r²SCAN predicts that the random-alloy phase of Ir0.75Sn0.25O2 (P42/mnm) has a site-averaged size of the atomic-sphere spin moment on iridium of 0.14 Bohr magnetons.